Calculated properties

r²SCAN+rVV10 predicts that P6_3mc AlN (10-10) on a P2/c ZnWO4 (010) substrate has a work of separation W_sep of 2.12 J m-2, a minimum interfacial distance of 1.83 Å and an interfacial dipole energy of 0.474 eV.

r²SCAN+rVV10 gives I41/amd Sn(100) on Fm-3m PoO2(111) a minimum interfacial distance of 2.11 Å and an interfacial dipole energy of 0.302 eV.

HSE06 with r²SCAN's spin-orbit shift predicts that SnS on HfS2 has a calculated energy gap of HfS2 of 2.01 eV and a calculated energy gap of SnS of 2.13 eV.

r²SCAN+rVV10 predicts that P6_3/mmc Ta2GaC (0001) on a P6/mmm Li3N (10-10) substrate has a minimum interfacial distance of 1.91 Å and an interfacial dipole energy of 3.45 eV.

r²SCAN+rVV10 gives Pm-3n Mo3Ge (100) on a P6/mmm TiB2 (10-12) substrate a work of separation W_sep of 4.30 J m-2, a minimum interfacial distance of 2.17 Å and a work function difference (Mo3Ge minus TiB2) of 0.599 eV.

r²SCAN+rVV10 predicts that Fddd TiSi2 (001) on a P6_3/mmc Ru (0001) substrate, lattice match 2 has a work of separation W_sep of 5.35 J m-2, a minimum interfacial distance of 2.47 Å and a work function difference (TiSi2 minus Ru) of -1.36 eV.

r²SCAN+rVV10 with HSE06 band edges gives a P6_3/mmc Ru (10-10) contact on P-4m2 Ga2AsP (001) [zincblende (100)] (remark: this method failed a lab check: a barrier's change between two metals on one substrate) an electron injection barrier of 1.04 eV and a hole injection barrier of 0.723 eV.

r²SCAN+rVV10 predicts that Sr3MgO (Pm-3m) (remark: the crystal is unstable) has an energy released on reaction with solid magnesium of 0.29 eV per Mg atom.

r²SCAN+rVV10 predicts that P2_1/c Sr2B2O5 (001) on a Pm-3m KMgF3 (110) substrate has a work of separation W_sep of 1.24 J m-2, a minimum interfacial distance of 2.02 Å and an interfacial dipole energy of -1.82 eV.

r²SCAN+rVV10 with HSE06 band edges gives a C2/m TaSb2 (20-1) contact on Fdd2 Sr3P4 (010) (remark: this method failed a lab check: a barrier's change between two metals on one substrate) an electron injection barrier of 0.870 eV and a hole injection barrier of 0.631 eV.

r²SCAN+rVV10 gives P6_3/mmc Zr3Al3C5 (0001) on a Pnma SrZnO2 (001) substrate (remark: this method failed a lab check: work of separation) a work of separation W_sep of 2.74 J m-2.

r²SCAN+rVV10 predicts that Fm-3m Pd (111) on a Pnma BiCuS2 (001) substrate (remark: this method failed a lab check: work of separation) has a work of separation W_sep of 1.73 J m-2.

r²SCAN+rVV10 with HSE06 band edges gives WSi2N4 on WTeSe (remark: this method failed a lab check: barrier for holes) an Ev(WTeSe) - Ev(WSi2N4) of 0.312 eV.

r²SCAN+rVV10 with HSE06 band edges predicts that a WTe2/MoxW1−xS2 (x = 0.5) van der Waals heterostructure has an Ec(WTe2) - Ec(Mo0.5W0.5S2) of 0.367 eV.

HSE06 + spin-orbit coupling predicts that the InP/AlAs heterojunction, (001) orientation, at the in-plane lattice constant of In0.75Ga0.25P has an Ec(AlAs) - Ec(InP) of 0.309 eV, an Ev(InP) - Ev(AlAs) of 0.101 eV, a calculated energy gap of InP of 1.41 eV and a calculated energy gap of AlAs of 1.82 eV.

r2SCAN predicts that NbSr on amorphous ZrO2 (remark: a learned potential made the glass) has a separated-electrode WF of 2.79 eV and an unrelaxed interfacial separation energy per unit area of 3.14 J m-2.

r²SCAN+rVV10 predicts that monolayer SnS2/Mo (110) (remark: the sheet didn't stay whole) has an unrelaxed separation energy per unit area of 7.71 J m-2, an out-of-plane spacing between the 2D layer and the electrode of 1.69 Å, a contact work function of 4.57 eV and a vacuum level change (sheet-covered minus bare surface) of 1.34 eV.

r²SCAN+rVV10 predicts that R-3 MgPSe3 (0001) on a Fm-3m Li2Te (110) substrate has a work of separation W_sep of 0.173 J m-2, a minimum interfacial distance of 3.17 Å and an interfacial dipole energy of -0.200 eV.

r²SCAN+rVV10 predicts that F-43m InSb (110) on a P-4m2 InGaAs2 (112) [zincblende (110)] substrate has a work of separation W_sep of 0.639 J m-2, a minimum interfacial distance of 2.66 Å and an interfacial dipole energy of -0.139 eV.

r²SCAN+rVV10 with HSE06 band edges predicts that P6_3/mmc WS2 (0001)/P4_2/mnm ZnF2 (101) has an Ev(WS2) - Ev(ZnF2) of 3.95 eV and an Ec(WS2) - Ec(ZnF2) of -0.695 eV.

r²SCAN+rVV10 with HSE06 band edges predicts that C2/c LaNbO4(110) on I41/a SrMoO4(101), fit 2 has an Ev(LaNbO4) - Ev(SrMoO4) of 0.738 eV and an Ec(LaNbO4) - Ec(SrMoO4) of 0.817 eV.

r²SCAN+rVV10 with HSE06 band edges gives monolayer PtS2/Ru (11-20) (remark: the sheet didn't stay whole; this method failed a lab check: a barrier's change between two contacts, against spectra) an electron injection barrier of 1.93 eV and a hole injection barrier of 0.725 eV.

r²SCAN+rVV10 predicts that Cu(001) on AlF3(11−20) (rhombohedral trifluoride structure) (remark: this method failed a lab check: a work of adhesion's change between two substrates) has a work of separation W_sep of 0.300 J m-2, a work of adhesion Wad (at most 2γ_metal) of 0.305 J m-2 and a wetting angle θ of 148 °.

r²SCAN+rVV10 gives P42/mnm MgF2(100) on Pbam PbZrO3(011) a work of separation W_sep of 0.947 J m-2, a minimum interfacial distance of 2.01 Å and an interfacial dipole energy of 0.982 eV.

r²SCAN+rVV10 with HSE06 band edges gives P4mm PbTiO3 (100)/F-43m ScPtSb (100) an Ev(PbTiO3) - Ev(ScPtSb) of -2.89 eV and an Ec(PbTiO3) - Ec(ScPtSb) of -0.809 eV.

r²SCAN+rVV10 with HSE06 band edges predicts that Fm-3m SrF2 (110)/I-42d SiO2 (100), lattice match 3 has an Ev(SrF2) - Ev(SiO2) of -0.691 eV and an Ec(SrF2) - Ec(SiO2) of 0.553 eV.

r²SCAN+rVV10 gives Pnma Ni2Si (100) on a Pnma SrH2 (100) substrate (remark: this method failed a lab check: work of separation) a work of separation W_sep of 2.49 J m-2.

r²SCAN+rVV10 with HSE06 band edges predicts that Fm-3m RbH (100)/F-43m InP (100) has an Ev(RbH) - Ev(InP) of -1.60 eV and an Ec(RbH) - Ec(InP) of 0.917 eV.

r2SCAN predicts that AlTi6Si (#187) has a shear modulus of 43 GPa and an elastic modulus of 117 GPa.

r²SCAN+rVV10 with HSE06 band edges gives P-3m1 ZrSe2 (0001)/Cm AlGa3N4 (010) [wurtzite (11-20)] an Ev(ZrSe2) - Ev(AlGa3N4) of 0.675 eV and an Ec(ZrSe2) - Ec(AlGa3N4) of -2.21 eV.

r²SCAN+rVV10 gives Pm-3m FeCo(110) on Pm-3m Ca3SnO(110) (remark: this method failed a lab check: work of separation) a work of separation W_sep of 1.51 J m-2.

r²SCAN+rVV10 gives Pnnm InS (010) on a R-3m KYS2 (10-14) substrate a work of separation W_sep of 0.864 J m-2, a minimum interfacial distance of 2.61 Å and an interfacial dipole energy of 2.26 eV.